Computed values

PBEsol ΔSCF on HSE06 geometries run on HfO2/SiO2 on (001) Si0.75Ge0.25 coherently strained to silicon, O atom (bonded to 1 Si at 1.62 Å and 1 Sb at 2.02 Å with an angle of 151°; bonded to the added Sb; at the Si0.75Ge0.25/SiO2 interface at the channel's upper face) at a Si dangling bond (backed by one Ge, one O and one Si) with Sb in place of the Si (charge 0; 0.3 Å into the Si0.75Ge0.25 from the Si0.75Ge0.25/SiO2 interface at the channel's upper face) in a stack (remark: atoms' shifts narrowly missed their lab check; one small model of the interface; the alloy is an ordered stand-in) finished: core-level O 1s binding-energy shift (relative to the mean line inside the amorphous SiO2 on the channel's upper face without the defect) = -1.87 eV, initial-state part of the O 1s shift (relative to the mean line inside the amorphous SiO2 on the channel's upper face without the defect) = -0.40 eV, final-state (screening) part of the O 1s shift (relative to the mean line inside the amorphous SiO2 on the channel's upper face without the defect) = -1.47 eV
LAK ΔSCF on r²SCAN geometries run on amorphous In-Zn oxide (In:Zn = 1:5), O atom (neighbours Zn at 1.94 Å (which has 4 O), Zn at 1.95 Å (4 O), Zn at 2.09 Å (5 O), In at 2.15 Å (5 O)), defect-free, quenched sample 4 (remark: not checked against measurements; a learned potential made the glass) finished: core-level O 1s binding-energy shift (relative to its element's mean in the defect-free film) = -0.14 eV
HSE06 ΔSCF on r²SCAN+rVV10 geometries run on (101)-oriented α-cristobalite SiO2 with a single-silanol surface concentration of 4.9 × 10¹⁴ cm⁻², O atom (in C3H9O4Si; bonded to 2 O) of the adsorbed product of the step O-SiMe2(OMe)* + O3 → O-SiMe(OMe)(OOOMe)* (earlier: SiMe2(OMe)2 binds at O-H and loses OMe as MeOH), at a coverage of 0.61/nm² (remark: not checked against measurements; the product may have lower forms; less sure, as electrons probably drifted into a level that the hole pulls down) finished: core-level O 1s binding-energy shift (relative to O bonded to 2 O in gaseous O3) = -6.47 eV
HSE06 ΔSCF on r²SCAN geometries run on In-Ga-Zn oxide (amorphous, 1:1:2 metal atomic ratio), O atom (of a hydroxyl; neighbours Ga at 1.85 Å (which has 4 O), Zn at 2.20 Å (4 O), In at 2.22 Å (5 O); H at 1.015 Å; 1.01 Å from the defect) at interstitial H (charge +1; as a hydroxyl; nearest metals Ga at 2.5 Å, In at 2.7 Å, Zn at 2.7 Å, Zn at 2.7 Å and Zn at 2.9 Å) (remark: a learned potential made the glass; without the cell's charged background, about 0.2 eV higher per unit of positive charge) finished: core-level O 1s binding-energy shift (relative to its element's mean in the defect-free film) = 1.53 eV
PBEsol ΔSCF on HSE06 geometries run on Ge(001) with an overlayer of Al2O3, O atom (bonded to 3 Al at 1.70 to 1.87 Å; 2.5 Å from the defect's centre; 3.1 Å into the amorphous Al2O3 from the interface) at an O vacancy (charge 0; 3.5 Å into the amorphous Al2O3 from the interface) in a stack (remark: atoms' shifts narrowly missed their lab check; one small model of the interface) finished: core-level O 1s binding-energy shift (relative to the same atom without the defect) = 0.38 eV, initial-state part of the O 1s shift (relative to the same atom without the defect) = 0.57 eV, final-state (screening) part of the O 1s shift (relative to the same atom without the defect) = -0.19 eV
r²SCAN ΔSCF on r²SCAN+rVV10 geometries run on bare (010) face of beta-Ga2O3, O atom (bonded to C, and to 2 Ga of the surface) of intact adsorbed HCOOH, at a coverage of 0.73/nm² (remark: not checked against measurements; the surface is metastable, as it has a lower form; at best metastable, as a reacted form is lower; a bond of the surface opens) finished: core-level O 1s binding-energy shift (relative to O bonded to C in gaseous HCOOH) = -1.44 eV, initial-state part of the O 1s shift (relative to O bonded to C in gaseous HCOOH) = 1.07 eV, final-state (screening) part of the O 1s shift (relative to O bonded to C in gaseous HCOOH) = -2.51 eV
LAK ΔSCF on r²SCAN geometries run on In-Ga-Zn oxide (amorphous, 10:1:1 metal atomic ratio), O atom (neighbours In at 2.16 Å (which has 5 O), In at 2.18 Å (5 O), Zn at 2.22 Å (5 O), In at 2.29 Å (6 O); 2.15 Å from the defect) at an O vacancy (charge +2; the missing O was bonded to 2 In and 1 Zn; nearest metals Zn at 1.7 Å, In at 2.5 Å, In at 2.6 Å, In at 3.4 Å and In at 3.5 Å) (remark: not checked against measurements; a learned potential made the glass; without the cell's charged background, about 0.2 eV higher per unit of positive charge) finished: core-level O 1s binding-energy shift (relative to its element's mean in the defect-free film) = 0.47 eV
LAK ΔSCF on r²SCAN geometries run on amorphous InGaO_x (In/Ga = 3/1), O atom (neighbours Ga at 1.86 Å (which has 4 O), In at 2.14 Å (6 O), In at 2.32 Å (6 O), In at 2.39 Å (6 O)), quenched sample no. 7, free of defects (remark: not checked against measurements; a learned potential made the glass) finished: core-level O 1s binding-energy shift (relative to its element's mean in the defect-free film) = -0.01 eV